Computed values

With HSE, we obtain for N_O defect near the interface between amorphous Al2O3 and the amorphous InGaZnO4 beneath it (distance to interface 2 = 2.6 Å, in a-Al2O3, Al coordination number 2) (remark: one site in one model; includes a wider rearrangement of the stack; not converged with the cell's size; an unsure charge correction; its depth differs with its charge; this method missed its lab check) a (+4/+1) charge transition level above the VBM of amorphous Al2O3 of 1.35 eV and a trap level (+4/+1) below EC of a-Al2O3 of 4.09 eV.
Calculations on O vacancy in the vicinity of the a-SiO2/a-Al2O3 interface (5.2 Å deep in a-Al2O3, measured from interface 1) with HISS (remark: one site in one model; a metastable level in HSE06; the glass itself may hold the carrier; the same calculation in HSE06 missed its lab check) yield a (-1/-2) charge transition level above the VBM of amorphous Al2O3 of 5.58 eV.
Calculations on N_O defect near the interface between amorphous Al2O3 and the amorphous InGa3Zn2O8 beneath it (distance to interface 1 = 5.2 Å, in a-Al2O3, Al coordination number 4) with HSE (remark: one site in one model; includes a wider rearrangement of the stack; not converged with the cell's size; this method missed its lab check) yield a (+3/+1) charge transition level above the VBM of amorphous Al2O3 of 1.42 eV and a trap level (+3/+1) below EC of a-Al2O3 of 4.02 eV.
Calculations on interstitial Ga near the interface of amorphous Al2O3 on amorphous InGaZn4O7 (1.0 Å into the amorphous InGaZn4O7 from interface 1, bonded to 5 O at charge +3, bonded to 3 O + 1 Zn at charge +1) with HSE (remark: one site in one model; one charge is only metastable; includes a wider rearrangement of the stack; the defect moves or rebonds away from this site; this method missed its lab check) yield a (+3/+1) charge transition level above the VBM of amorphous Al2O3 of 2.80 eV and a trap level (+3/+1) below EC of a-Al2O3 of 2.64 eV.